First-principles data

formula	symmetry	theory	result
rhombohedral GdNa3Cl6	R3	r2SCAN+rVV10 shifted to the HSE06 gap	refractive index at long wavelengths 1.60; electronic permittivity 2.56; refractive index at 589 nm 1.62; birefringence at long wavelengths 0.002; birefringence at 589 nm 0.002; Abbe number 56
orthorhombic ordered TiI0.5Cl2.5	Amm2	r2SCAN+U+rVV10 shifted to the HSE06 gap	refractive index at long wavelengths 2.01; electronic permittivity 4.05; refractive index at 589 nm 2.12; birefringence at long wavelengths 0.233; birefringence at 589 nm 0.304; onset of direct absorption at 1 per μm 2.54 eV
monoclinic BaSbF6	C2/m	r2SCAN shifted to the HSE06 gap	refractive index at long wavelengths 1.57; electronic permittivity 2.46; refractive index at 589 nm 1.09; birefringence at long wavelengths 0.005; birefringence at 589 nm 0.014; onset of direct absorption at 1 per μm 1.67 eV
MgZnSe2	Pnma	r2SCAN+rVV10 shifted to the HSE06 gap	refractive index at long wavelengths 2.13; electronic permittivity 4.55; refractive index at 589 nm 2.23; birefringence at long wavelengths 0.073; birefringence at 589 nm 0.086; Abbe number 15
trigonal PtAcI	P-3m1	r2SCAN+rVV10 shifted to the HSE06 gap	refractive index at long wavelengths 3.58; electronic permittivity 12.8; refractive index at 589 nm 3.63; birefringence at long wavelengths 1.177; birefringence at 589 nm 1.383; onset of direct absorption at 1 per μm 1.17 eV
Rb5ICl4	C2/m	r2SCAN+rVV10 shifted to the HSE06 gap	refractive index at long wavelengths 1.59; electronic permittivity 2.53; refractive index at 589 nm 1.61; birefringence at long wavelengths 0.003; birefringence at 589 nm 0.004; Abbe number 40
tetragonal TiCs3F7	P4/mbm	r2SCAN shifted to the HSE06 gap	refractive index at long wavelengths 1.54; electronic permittivity 2.36; refractive index at 589 nm 1.55; birefringence at long wavelengths 0.005; birefringence at 589 nm 0.005; Abbe number 64
LiFe2F6	P42/mnm	r2SCAN+U shifted to the HSE06 gap	refractive index at long wavelengths 2.29; electronic permittivity 5.26; refractive index at 589 nm 1.33; birefringence at long wavelengths 1.769; birefringence at 589 nm 0.947; onset of direct absorption at 1 per μm 0.90 eV